Q: What does HISS give for Pt on Si's site in α-quartz SiO2 [P3221] (net spin 1 μB at charge +1 and 2 μB at charge 0) (remark: the spin is unsure; a lower electronic state was found; such values missed their lab check)?
A: The vertical transition energy for radiative electron capture, initial charge state +1 is 5.70 eV, the vertical photoionization energy for electron emission from charge state 0 is 8.36 eV, the vertical emission energy for radiative capture of a hole by the defect in charge state 0 is 0.61 eV and the vertical valence-band-to-defect transition energy, initial charge +1 is 3.27 eV.